DFT results

formula	space group	case	method	number of unpaired electrons (q = +1)	number of unpaired electrons (q = 0)	number of unpaired electrons (q = -1)
Ba2ZnO3	C2/c	substitutional N on the O site, Wyckoff 4e, x = 0, y = 0.41, z = 0.25	r2SCAN with HSE06 band edges	2	1	0.00